GdRe4GeB in Cmmm, #65 by r2SCAN meta-GGA => density ρ 15.11 g/cm3, energy above the convex hull of competing phases 130 meV atom⁻¹, crystal binding energy relative to isolated atoms 6.58 eV per atom, total DOS at the Fermi energy 0.34 per eV per atom